GGA-PBEsol run on LiScPb₂O₆ [R3] finished: elastic tensor component C33 = 152.2 GPa, elastic tensor component C44 = 51.65 GPa, Voigt-Reuss-Hill Poisson ratio ν_VRH = 0.285, longitudinal wave speed c_L in a polycrystal = 4.816 km s⁻¹, speed of sound (shear waves, polycrystal) = 2.641 km s⁻¹, Debye temperature (elastic) = 377.4 K
GGA-PBEsol run on La6MoO12 [R-3] finished: elastic tensor component C33 = 214.1 GPa, elastic tensor component C44 = 53.96 GPa, Voigt-Reuss-Hill Poisson ratio ν_VRH = 0.321, longitudinal wave speed c_L in a polycrystal = 5.699 km s⁻¹, speed of sound (shear waves, polycrystal) = 2.928 km s⁻¹, Debye temperature (elastic) = 390.7 K
GGA-PBEsol run on NaCaP [P4/nmm] finished: elastic tensor component C33 = 86.50 GPa, elastic tensor component C44 = 32.62 GPa, Voigt-Reuss-Hill Poisson ratio ν_VRH = 0.208, longitudinal wave speed c_L in a polycrystal = 6.105 km s⁻¹, speed of sound (shear waves, polycrystal) = 3.705 km s⁻¹, Debye temperature (elastic) = 431.7 K
HSE run on LaZrNi2Ge2 [P-3m1] finished: elastic tensor component C33 = 180.7 GPa, elastic tensor component C44 = 59.05 GPa, Voigt-Reuss-Hill Poisson ratio ν_VRH = 0.260, longitudinal wave speed c_L in a polycrystal = 5.247 km s⁻¹, speed of sound (shear waves, polycrystal) = 2.988 km s⁻¹, Debye temperature (elastic) = 375.3 K
GGA-PBEsol run on Ti3HfCN3 [I4mm] finished: elastic tensor component C33 = 576.2 GPa, elastic tensor component C44 = 169.9 GPa, Voigt-Reuss-Hill Poisson ratio ν_VRH = 0.217, longitudinal wave speed c_L in a polycrystal = 8.374 km s⁻¹, speed of sound (shear waves, polycrystal) = 5.033 km s⁻¹, Debye temperature (elastic) = 767.9 K
GGA-PBEsol run on Y3CuZn2 [P-3m1] finished: elastic tensor component C33 = 124.5 GPa, elastic tensor component C44 = 31.10 GPa, direction-averaged Drude plasma frequency = 3.144 eV, in-plane Drude plasma frequency = 3.349 eV, c-axis Drude plasma frequency = 2.686 eV, directionally averaged resistivity–mean free path product = 17.44 10⁻¹⁶ Ω m²
GGA-PBEsol run on KNaLi₂Se₂ [P4mm] finished: elastic tensor component C33 = 35.31 GPa, elastic tensor component C44 = 13.23 GPa, Voigt-Reuss-Hill Poisson ratio ν_VRH = 0.267, longitudinal wave speed c_L in a polycrystal = 4.040 km s⁻¹, speed of sound (shear waves, polycrystal) = 2.277 km s⁻¹, Debye temperature (elastic) = 269.5 K
GGA-PBEsol run on Ni₆GaAs [P4/mmm] finished: elastic tensor component C33 = 298.4 GPa, elastic tensor component C44 = 112.7 GPa, Voigt-Reuss-Hill Poisson ratio ν_VRH = 0.315, longitudinal wave speed c_L in a polycrystal = 5.955 km s⁻¹, speed of sound (shear waves, polycrystal) = 3.098 km s⁻¹, Debye temperature (elastic) = 464.2 K
GGA-PBEsol run on K₂TeBr₄ [I4/mmm] finished: elastic tensor component C33 = 17.09 GPa, elastic tensor component C44 = 3.99 GPa, Voigt-Reuss-Hill Poisson ratio ν_VRH = 0.274, longitudinal wave speed c_L in a polycrystal = 2.299 km s⁻¹, speed of sound (shear waves, polycrystal) = 1.284 km s⁻¹, Debye temperature (elastic) = 130.0 K
GGA-PBEsol run on TiMo5Si4 [P4/mmm] finished: elastic tensor component C33 = 335.3 GPa, elastic tensor component C44 = 43.16 GPa, Voigt-Reuss-Hill Poisson ratio ν_VRH = 0.365, longitudinal wave speed c_L in a polycrystal = 6.285 km s⁻¹, speed of sound (shear waves, polycrystal) = 2.901 km s⁻¹, Debye temperature (elastic) = 402.3 K
GGA-PBEsol run on CoPt₂Al₄ [R3̄m] finished: elastic tensor component C33 = 283.3 GPa, elastic tensor component C44 = 82.03 GPa, Voigt-Reuss-Hill Poisson ratio ν_VRH = 0.286, longitudinal wave speed c_L in a polycrystal = 5.587 km s⁻¹, speed of sound (shear waves, polycrystal) = 3.058 km s⁻¹, Debye temperature (elastic) = 416.3 K
GGA-PBEsol run on RbGaAsH [P3m1] finished: elastic tensor component C33 = 39.24 GPa, elastic tensor component C44 = 22.12 GPa, Voigt-Reuss-Hill Poisson ratio ν_VRH = 0.234, longitudinal wave speed c_L in a polycrystal = 3.843 km s⁻¹, speed of sound (shear waves, polycrystal) = 2.264 km s⁻¹, Debye temperature (elastic) = 265.6 K
GGA-PBEsol run on Sc3GaAl3Ge2 [P-62m] finished: elastic tensor component C33 = 151.6 GPa, elastic tensor component C44 = 67.69 GPa, Voigt-Reuss-Hill Poisson ratio ν_VRH = 0.239, longitudinal wave speed c_L in a polycrystal = 6.147 km s⁻¹, speed of sound (shear waves, polycrystal) = 3.599 km s⁻¹, Debye temperature (elastic) = 458.0 K
GGA-PBEsol run on Rh₂B₃ [P6₃/mmc] finished: elastic tensor component C33 = 579.5 GPa, elastic tensor component C44 = 132.3 GPa, Voigt-Reuss-Hill Poisson ratio ν_VRH = 0.356, longitudinal wave speed c_L in a polycrystal = 6.903 km s⁻¹, speed of sound (shear waves, polycrystal) = 3.264 km s⁻¹, Debye temperature (elastic) = 514.7 K
GGA-PBEsol run on Y₄SnN₂S [P6̄m2] finished: elastic tensor component C33 = 216.2 GPa, elastic tensor component C44 = 75.54 GPa, Voigt-Reuss-Hill Poisson ratio ν_VRH = 0.236, longitudinal wave speed c_L in a polycrystal = 5.940 km s⁻¹, speed of sound (shear waves, polycrystal) = 3.493 km s⁻¹, Debye temperature (elastic) = 433.6 K
GGA-PBEsol run on Al₆N₅P [P31m] finished: elastic tensor component C33 = 318.4 GPa, elastic tensor component C44 = 87.34 GPa, Voigt-Reuss-Hill Poisson ratio ν_VRH = 0.264, longitudinal wave speed c_L in a polycrystal = 9.841 km s⁻¹, speed of sound (shear waves, polycrystal) = 5.570 km s⁻¹, Debye temperature (elastic) = 811.9 K
GGA-PBEsol run on Ta₂Nb₄C₃ [P3m1] finished: elastic tensor component C33 = 464.6 GPa, elastic tensor component C44 = 76.96 GPa, Voigt-Reuss-Hill Poisson ratio ν_VRH = 0.313, longitudinal wave speed c_L in a polycrystal = 6.118 km s⁻¹, speed of sound (shear waves, polycrystal) = 3.189 km s⁻¹, Debye temperature (elastic) = 443.5 K
GGA-PBEsol run on Mo₂Ru₄AgAl [R3̄m] finished: elastic tensor component C33 = 414.9 GPa, elastic tensor component C44 = 89.27 GPa, Voigt-Reuss-Hill Poisson ratio ν_VRH = 0.352, longitudinal wave speed c_L in a polycrystal = 5.992 km s⁻¹, speed of sound (shear waves, polycrystal) = 2.865 km s⁻¹, Debye temperature (elastic) = 395.9 K
GGA-PBEsol run on La₅In [P4/mmm] finished: elastic tensor component C33 = 38.45 GPa, elastic tensor component C44 = 29.61 GPa, Voigt-Reuss-Hill Poisson ratio ν_VRH = 0.279, longitudinal wave speed c_L in a polycrystal = 2.704 km s⁻¹, speed of sound (shear waves, polycrystal) = 1.498 km s⁻¹, Debye temperature (elastic) = 155.7 K
HSE run on Ti3Co2Ga3 [P-62m] finished: elastic tensor component C33 = 283.4 GPa, elastic tensor component C44 = 110.0 GPa, Voigt-Reuss-Hill Poisson ratio ν_VRH = 0.250, longitudinal wave speed c_L in a polycrystal = 6.383 km s⁻¹, speed of sound (shear waves, polycrystal) = 3.687 km s⁻¹, Debye temperature (elastic) = 504.9 K
HSE run on Cs₂SeI₄ [I4/mmm] finished: elastic tensor component C33 = 11.64 GPa, elastic tensor component C44 = 3.98 GPa, Voigt-Reuss-Hill Poisson ratio ν_VRH = 0.258, longitudinal wave speed c_L in a polycrystal = 1.724 km s⁻¹, speed of sound (shear waves, polycrystal) = 0.984 km s⁻¹, Debye temperature (elastic) = 86.09 K
GGA-PBEsol run on CaCuBN [P4/nmm] finished: elastic tensor component C33 = 253.6 GPa, elastic tensor component C44 = 66.75 GPa, Voigt-Reuss-Hill Poisson ratio ν_VRH = 0.256, longitudinal wave speed c_L in a polycrystal = 6.982 km s⁻¹, speed of sound (shear waves, polycrystal) = 4.000 km s⁻¹, Debye temperature (elastic) = 578.2 K
GGA-PBEsol run on Cu3Sc3SiSe8 [P-4] finished: elastic tensor component C33 = 62.82 GPa, elastic tensor component C44 = 3.24 GPa, Voigt-Reuss-Hill Poisson ratio ν_VRH = 0.452, longitudinal wave speed c_L in a polycrystal = 3.547 km s⁻¹
GGA-PBEsol run on Sc₂YAlO₆ [R3̄] finished: elastic tensor component C33 = 231.2 GPa, elastic tensor component C44 = 59.61 GPa, Voigt-Reuss-Hill Poisson ratio ν_VRH = 0.274, longitudinal wave speed c_L in a polycrystal = 7.903 km s⁻¹, speed of sound (shear waves, polycrystal) = 4.411 km s⁻¹, Debye temperature (elastic) = 644.5 K
GGA-PBEsol run on Hg₃Zn₃S₅Se [P3m1] finished: elastic tensor component C33 = 119.0 GPa, elastic tensor component C44 = 19.54 GPa, Voigt-Reuss-Hill Poisson ratio ν_VRH = 0.349, longitudinal wave speed c_L in a polycrystal = 3.858 km s⁻¹, speed of sound (shear waves, polycrystal) = 1.858 km s⁻¹, Debye temperature (elastic) = 219.7 K
GGA-PBEsol run on YAl₃ (yttrium trialuminide) [R3̄m] finished: elastic tensor component C33 = 175.6 GPa, elastic tensor component C44 = 65.53 GPa, Voigt-Reuss-Hill Poisson ratio ν_VRH = 0.181, longitudinal wave speed c_L in a polycrystal = 6.760 km s⁻¹, speed of sound (shear waves, polycrystal) = 4.220 km s⁻¹, Debye temperature (elastic) = 520.7 K
GGA-PBEsol run on Zr₆Ga₂P [P6̄2m] finished: elastic tensor component C33 = 196.2 GPa, elastic tensor component C44 = 68.83 GPa, Voigt-Reuss-Hill Poisson ratio ν_VRH = 0.281, longitudinal wave speed c_L in a polycrystal = 5.596 km s⁻¹, speed of sound (shear waves, polycrystal) = 3.088 km s⁻¹, Debye temperature (elastic) = 381.2 K
GGA-PBEsol run on V₅Mo₂ [I4/mmm] finished: elastic tensor component C33 = 332.3 GPa, elastic tensor component C44 = 32.27 GPa, Voigt-Reuss-Hill Poisson ratio ν_VRH = 0.386, longitudinal wave speed c_L in a polycrystal = 6.122 km s⁻¹, speed of sound (shear waves, polycrystal) = 2.636 km s⁻¹, Debye temperature (elastic) = 371.8 K
GGA-PBEsol run on Sc₃Ru₂Tl [P4/mmm] finished: elastic tensor component C33 = 123.0 GPa, elastic tensor component C44 = 52.87 GPa, Voigt-Reuss-Hill Poisson ratio ν_VRH = 0.308, longitudinal wave speed c_L in a polycrystal = 4.634 km s⁻¹, speed of sound (shear waves, polycrystal) = 2.440 km s⁻¹, Debye temperature (elastic) = 310.0 K
PBE0-1/3 run on SrSnSO₆ [P312] finished: elastic tensor component C33 = 140.2 GPa, elastic tensor component C44 = 44.26 GPa, Voigt-Reuss-Hill Poisson ratio ν_VRH = 0.296, longitudinal wave speed c_L in a polycrystal = 6.396 km s⁻¹, speed of sound (shear waves, polycrystal) = 3.444 km s⁻¹, Debye temperature (elastic) = 491.9 K
BLYP run on CsRbCa2Sb2 [P4mm] finished: elastic tensor component C33 = 21.95 GPa, elastic tensor component C44 = 5.40 GPa, Voigt-Reuss-Hill Poisson ratio ν_VRH = 0.271, longitudinal wave speed c_L in a polycrystal = 2.816 km s⁻¹, speed of sound (shear waves, polycrystal) = 1.580 km s⁻¹, Debye temperature (elastic) = 147.0 K
HSE run on ZrVGe [P4/nmm] finished: elastic tensor component C33 = 327.4 GPa, elastic tensor component C44 = 103.2 GPa, Voigt-Reuss-Hill Poisson ratio ν_VRH = 0.273